Simulation summary

Q: What does r²SCAN+rVV10 give for KRaGaTe5 (I4/mcm)?
A: The total magnetic moment per atom is 0.0 Bohr magnetons per atom.

Task: estimate the r²SCAN+D4 result for triclinic C4S6 (P-1).
Answer: formation energy 0.3 eV per atom